{"compound": "OH-terminated α-cristobalite SiO2(101) bearing 4.9 single Si–OH groups per square nanometer", "system": "Cl atom (in Cl2H2MoNO; bonded to Mo; accepting an H bond from O; one of 2 alike) of the adsorbed product of the step O-MoOCl3* + NH3 → O-MoOCl2(NH2)* + HCl (earlier: MoOCl4 binds at O-H and loses Cl as HCl), adsorption density 0.61 nm⁻²", "method": "r2SCAN ΔSCF on r2SCAN+rVV10 geometries", "remark": "not checked against measurements; the product may have lower forms", "Cl 2p3/2 binding energy shift relative to Cl bonded to Mo in gas-phase MoOCl4 [eV]": -1.45, "initial-state contribution to the Cl 2p3/2 core-level shift relative to Cl bonded to Mo in gas-phase MoOCl4 [eV]": -1.13, "final-state component ΔE_final of the Cl 2p3/2 shift from Cl bonded to Mo in MoOCl4 gas [eV]": -0.32}